{"compound": "Ru(cyclo[CH2CHCHCHCHCH]) adsorbed on Ru/Si-terminated CsCl-type RuSi(110) precovered with 14.4 Si per nm²", "system": "0.97 nm² surface supercell", "method": "RPBE//rev-vdW-DF2", "remark": "the same calculation in rev-vdW-DF2 missed its lab check on clean surfaces", "formation energy (against Ru(s), CH4(g) and H2(g)) [eV]": 6.65, "change in adsorption energy from the clean surface (positive if weaker) [eV]": -1.02}
{"compound": "near-interface Si vacancy in Al2O3/Si(001)", "system": "3.0 Å into the Si from interface 2, the lower (001) face of Si against Al2O3, at a site bonded to 4 Si, Fermi level at the VBM of Si, against Si", "method": "HISS", "remark": "one site in one model; includes a wider rearrangement of the stack; not converged with the cell's size; an unsure charge correction; not checked against measurements", "formation energy (charge -4) [eV]": 9.90}
{"compound": "CH2C on Ir(111) with 3.9 preadsorbed N atoms per nm²", "system": "1.03 nm² surface supercell", "method": "RPBE//rev-vdW-DF2", "remark": "the same calculation in rev-vdW-DF2 missed its lab check on clean surfaces", "formation energy (against CH4(g) and H2(g)) [eV]": 2.52, "change in adsorption energy from the clean surface (positive if weaker) [eV]": 0.43}
{"compound": "CH3N(CH3)NH on Pt(111)", "method": "RPBE//rev-vdW-DF2", "remark": "the same calculation in rev-vdW-DF2 missed its lab check", "formation energy (against CH4(g), NH3(g) and H2(g)) [eV]": 4.04}
{"compound": "Ru(Me-amd)(CO) adsorbed on Al/Ru-terminated RuAl(110)", "system": "Me-amd: N,N'-dimethylacetamidinate", "method": "RPBE//rev-vdW-DF2", "remark": "the same calculation in rev-vdW-DF2 missed its lab check", "formation energy (against Ru(s), CH4(g), NH3(g), H2O(g) and H2(g)) [eV]": 7.41}
{"compound": "SiH2Cl* on Mo3Si(110) (Si-terminated) with 14.8 F per nm² pre-adsorbed", "system": "1.35 nm² surface supercell", "method": "RPBE//rev-vdW-DF2", "remark": "the same calculation in rev-vdW-DF2 missed its lab check on clean surfaces; the surface itself rearranges; the layer rearranges into a lower form than its reference; the layer has a lower arrangement that the search missed; may include a further rebuilding of the surface", "formation energy (against SiH4(g), HCl(g) and H2(g)) [eV]": 0.52, "change in adsorption energy from the clean surface (positive if weaker) [eV]": 1.87}
{"compound": "N on O's site near the interface of monoclinic HfO2(001) on amorphous SiO2", "system": "0.5 Å into the monoclinic HfO2 from interface 2, at a site bonded to 2 Hf + 1 Si, Fermi level at the VBM of monoclinic HfO2, against N2 molecules and O2 molecules", "method": "r2SCAN", "remark": "one site in one model; not checked against measurements", "formation energy (charge +2) [eV]": 4.58, "formation energy (charge +1) [eV]": 4.88, "formation energy (charge 0) [eV]": 4.98, "formation energy (charge -1) [eV]": 6.44}
{"compound": "CH2CCHC/HfSi(210) adsorption system (Si-terminated surface, crystal axes chosen so that b < c < a)", "method": "optB88-vdW//rev-vdW-DF2", "remark": "the same calculation in rev-vdW-DF2 missed its lab check", "formation energy (against CH4(g) and H2(g)) [eV]": 4.20}
{"compound": "an O vacancy holding one H in amorphous In-Si oxide (In:Si = 5:1)", "system": "mean over sites, Fermi level at the conduction band minimum, against ½O2 and ½H2", "method": "HSE06", "remark": "a learned potential made the glass; not checked against measurements; some of its traps are shallow in r2SCAN, and may ionise in a larger cell; at some sites another trap is over 1 eV lower", "formation energy (charge -1) [eV]": 4.90}
{"compound": "a-ZrO2/a-Al2O3 interface with a nearby oxygen vacancy", "system": "site in the amorphous Al2O3 film, 5.2 Å off interface 1, CN = 3 (Al), electron chemical potential at the a-ZrO2 VBM, with respect to O2 molecules", "method": "HSE06", "remark": "one site in one model; a nearby site is lower; a lower state of another sort isn't counted; a lower structure may be missing; not checked against measurements", "formation energy (charge +2) [eV]": 1.47}
{"compound": "self-trapped holes (a peroxide at charge +2) in amorphous In-Ga oxide (In:Ga = 1:5)", "system": "on atoms within a few Å of an O site at the top of the valence band, originally bonded to Ga at 1.77 Å, Ga at 1.78 Å, Fermi level at the conduction band minimum, against the perfect film", "method": "HSE06 (relaxed in HSE06)", "remark": "a learned potential made the glass; not checked against measurements, and a related check on crystals missed; one site in one model", "formation energy (charge +2) [eV]": 4.10, "formation energy (charge +1) [eV]": 2.31}
{"compound": "interstitial hydrogen near the interface between amorphous Al2O3 and the underlying amorphous Si3N4", "system": "distance to interface 2 = 2.3 Å, in a-Si3N4, CN(N) = 1 at q = +1, CN(Al) = 1 and CN(Si) = 1 at q = -1, E_F - E_VBM(a-Si3N4) = 0, μ referenced to H2 molecules", "method": "HSE06", "remark": "one site in one model; not checked against measurements", "formation energy (charge +1) [eV]": -1.93}
{"compound": "V_Ge near the interface of a pseudomorphic Si0.5Ge0.5 epilayer on Si(001)", "system": "d = 7.7 Å into Si0.5Ge0.5, interface 1, 3 Ge + 1 Si neighbours bonded to the site, E_F at VBM of Si0.5Ge0.5, Ge reference", "method": "HSE06", "remark": "one site in one model; the defect moves or rebonds away from this site; not checked against measurements", "formation energy (charge -2) [eV]": 3.63}
{"compound": "SiH3* on NbSi2(10-12) (Si-terminated) with 16.3 F per nm² pre-adsorbed", "system": "1.53 nm² surface supercell", "method": "r2SCAN+rVV10//rev-vdW-DF2", "remark": "the same calculation in rev-vdW-DF2 missed its lab check on clean surfaces; the surface itself rearranges; the layer rearranges into a higher form than its reference, and a lower one may exist; the layer has a lower arrangement that the search missed; may include a further rebuilding of the surface", "formation energy (against SiH4(g) and H2(g)) [eV]": 0.43, "change in adsorption energy from the clean surface (positive if weaker) [eV]": 1.40}
{"compound": "one Cl atom replacing one O atom in amorphous In-Ga-Zn oxide (In:Ga:Zn atomic ratio 3:2:1)", "system": "O site, d(O–Ga) = 1.86, 1.95 Å and d(O–In) = 2.15 Å in the pristine structure, E_F = E_CBM, chemical potentials from ½Cl2 and ½O2", "method": "r2SCAN", "remark": "a learned potential made the glass; not checked against measurements; one site in one model; includes a lasting rearrangement of the glass", "formation energy (charge +1) [eV]": 0.82}
{"compound": "CH2C(O)CHCO on Rh(100)", "method": "r2SCAN+rVV10//rev-vdW-DF2", "remark": "the same calculation in rev-vdW-DF2 missed its lab check", "formation energy (against CH4(g), H2O(g) and H2(g)) [eV]": 3.68}
{"compound": "SiCl2OC(CH3)(CHC(CH3)(O))* on mixed Co/Si-terminated CoSi2(110)", "method": "RPBE//rev-vdW-DF2", "remark": "the same calculation in rev-vdW-DF2 missed its lab check", "formation energy (against CH4(g), H2O(g), SiH4(g), HCl(g) and H2(g)) [eV]": 4.26}
{"compound": "CHCHC on Ru(0001) with 9.8 preadsorbed O atoms per nm²", "system": "1.02 nm² surface supercell", "method": "RPBE//rev-vdW-DF2", "remark": "the same calculation in rev-vdW-DF2 missed its lab check on clean surfaces", "formation energy (against CH4(g) and H2(g)) [eV]": 5.12, "change in adsorption energy from the clean surface (positive if weaker) [eV]": 1.43}
{"compound": "Hf(HF)(NH)F2/HfN(100) with mixed Hf/N termination", "method": "r2SCAN+rVV10//rev-vdW-DF2", "remark": "the same calculation in rev-vdW-DF2 missed its lab check; some starts fell apart, so it may be short-lived", "formation energy (against Hf(s), HF(g), NH3(g) and H2(g)) [eV]": -7.01}
{"compound": "F on O's site in amorphous In-Ga oxide (In:Ga = 3:1)", "system": "mean over 3 sites with 3 In + 1 Ga around the defect's anion, Fermi level at the conduction band minimum, against ½F2 and ½O2", "method": "HSE06", "remark": "a learned potential made the glass; not checked against measurements; some sites trap no further electrons", "formation energy (charge +1) [eV]": -1.13}
{"compound": "Te on Si's site near the interface of pseudomorphic Si0.75Ge0.25 on Si(001)", "system": "2.0 Å into the Si from interface 1, at a site bonded to 4 Si, Fermi level at the VBM of Si0.75Ge0.25, against trigonal Te and Si", "method": "HSE06", "remark": "one site in one model; not checked against measurements", "formation energy (charge +2) [eV]": 1.12, "formation energy (charge +1) [eV]": 1.60, "formation energy (charge 0) [eV]": 2.33}
{"compound": "SiHCl2 adsorbed on Si-terminated tetragonal MoSi2(112) precovered with 3.6 (Cp) per nm²", "system": "1.65 nm² cell", "method": "RPBE//rev-vdW-DF2", "remark": "the same calculation in rev-vdW-DF2 missed its lab check on clean surfaces; the layer rearranges into a higher form than its reference, and a lower one may exist; the search may have missed a lower arrangement of the layer", "formation energy (against HCl(g), SiH4(g) and H2(g)) [eV]": -0.25}
{"compound": "an O vacancy near the interface of HfSiO4 on Si(001)", "system": "0.7 Å into the amorphous HfSiO4 from interface 2, the lower (001) face of Si against HfSiO4, at a site bonded to 2 Hf + 1 Si, Fermi level at the VBM of Si, against O2 molecules", "method": "HISS", "remark": "one site in one model; not checked against measurements", "formation energy (charge +1) [eV]": 5.50, "formation energy (charge 0) [eV]": 5.60}
{"compound": "O vacancy near the interface of monoclinic ZrO2(001) on amorphous SiO2", "system": "5.9 Å into the monoclinic ZrO2 from interface 2, at a site bonded to 3 Zr, Fermi level at the VBM of monoclinic ZrO2, against O2 molecules", "method": "HSE06", "remark": "one site in one model; not checked against measurements", "formation energy (charge +2) [eV]": -1.72, "formation energy (charge +1) [eV]": 2.06, "formation energy (charge 0) [eV]": 6.22, "formation energy (charge -1) [eV]": 11.28, "formation energy (charge -2) [eV]": 16.49}
{"compound": "oxygen vacancy in amorphous In–Ga–Zn–O (In:Ga:Zn = 5:1:3)", "system": "average over 6 sites with 2 In + 2 Zn around the O site, E_F at the CBM, relative to ½O2", "method": "HSE06", "remark": "a learned potential made the glass; not checked against measurements", "formation energy (charge +2) [eV]": 2.31}
{"compound": "SiHI2 on the Si-terminated RhSi(011) surface (MnP type, axes b < a < c) with a precoverage of 12.6 Si per nm²", "system": "1.58 nm² surface supercell", "method": "r2SCAN+rVV10//rev-vdW-DF2", "remark": "the same calculation in rev-vdW-DF2 missed its lab check on clean surfaces; the search may have missed a lower arrangement of the layer", "formation energy (against HI(g), SiH4(g) and H2(g)) [eV]": -2.57}
{"compound": "Al(EtCp)Cl adsorbed on Al-terminated NiAl(100)", "method": "RPBE//rev-vdW-DF2", "remark": "the same calculation in rev-vdW-DF2 missed its lab check; an adsorbate's ring lies on the surface, and has nearly left its metal; some starts fell apart, so it may be short-lived", "formation energy (against Al(s), CH4(g), HCl(g) and H2(g)) [eV]": 6.07}
{"compound": "AlH(CH3) adsorbed on (110)-oriented, Al/Co-terminated CoAl after prior adsorption of 6.6 Cl atoms per nm²", "system": "0.91 nm² surface supercell", "method": "r2SCAN+rVV10//rev-vdW-DF2", "remark": "the same calculation in rev-vdW-DF2 missed its lab check on clean surfaces; a bond is so stretched that an adsorbate may be little more than its pieces; an adsorbed state may be short-lived; the slab's lower magnetic state isn't used", "formation energy (against Al(s) and CH4(g)) [eV]": -1.46, "change in adsorption energy from the clean surface (positive if weaker) [eV]": 0.31}
{"compound": "interstitial O in non-crystalline Ga-Zn oxide of metal ratio Ga:Zn = 2:1", "system": "at a site where it rests at charge 0 as a peroxide ion, with O bonded to Ga at 1.96 Å, Zn at 2.02 Å, and O bonded to Zn at 1.98 Å, Ga at 1.98 Å, Fermi level at the conduction band minimum, against ½O2", "method": "HISS", "remark": "a learned potential made the glass; not checked against measurements, and a related check on crystals missed; one site in one model", "formation energy (charge 0) [eV]": 1.14}
{"compound": "V_N near the Si3N4/GaN interface on the polar faces of GaN", "system": "N-face (000-1) GaN/a-Si3N4 interface 2, site 3.7 Å into the Si3N4, bonded to 3 Si, E_F = E_VBM of GaN, μ from N2 molecules", "method": "HSE06", "remark": "one site in one model; not checked against measurements", "formation energy (charge +1) [eV]": 0.21}
{"compound": "V_O near an interface of Hf0.5Zr0.5O2/SiO2/Si(001)", "system": "1.0 Å into the amorphous SiO2 from interface 4, the lower (001) face of Si against SiO2, at a site bonded to 2 Si, Fermi level at the VBM of Si, against O2 molecules", "method": "HISS", "remark": "one site in one model; not converged with the cell's size; not checked against measurements", "formation energy (charge +2) [eV]": 5.35}
{"compound": "CH3C(CH3)N adsorbed on Al/Cu-terminated θ-CuAl2(101)", "method": "rev-vdW-DF2", "remark": "this method missed its lab check", "formation energy (against CH4(g), NH3(g) and H2(g)) [eV]": 1.87}